(11-20) InAuNi2Sb surface in #156, 6.3 Å slab | LDA (remark: doubtful: it includes the strain energy of another functional's geometry) | surface energy per unit area 1.40 J m⁻²
VSnS3Te in P3m1, neutral S-on-Sn antisite, 24-atom cell, from the pure elements | HSE06+D3(BJ) (remark: doubtful: it includes the strain energy of another functional's geometry) | formation enthalpy 3.56 eV